When Ni5SiAs in P4/mmm, #123 (-1% strain applied along the [001] axis) is calculated with r2SCAN, the mean transverse strain ε_trans is 0.440 %.
When In6P3AsSb2 in P3m1, #156 (-1% strain applied along the [1-100] axis) is calculated with r2SCAN, the mean transverse strain ε_trans is 0.298 %.
When InAl2PAs2 in I-4m2, #119 (-2% strain applied along the [110] axis) is calculated with r2SCAN, the mean transverse strain ε_trans is 0.691 %.
When berndtite (SnS2) in P-3m1, #164 (+1.6% strain applied along the [11-20] axis) is calculated with r2SCAN+D3(BJ), the mean transverse strain ε_trans is -0.430 %.
When Sc2HfIr2 in P-3m1, #164 (+2.25% strain applied along the [11-20] axis) is calculated with r2SCAN, the mean transverse strain ε_trans is -0.788 %.
When Th2N2Se in P-3m1, #164 (-1% strain applied along the [1-100] axis) is calculated with r2SCAN, the mean transverse strain ε_trans is 0.322 %.
When CdI2-type HfSe2 (+1% strain applied along the [0001] axis) is calculated with r2SCAN+D3(BJ), the mean transverse strain ε_trans is -0.047 %.
When TiNbMoZn in P4mm (-1% uniaxial strain along [001]) is calculated with r2SCAN, the mean transverse strain ε_trans is 0.276 %.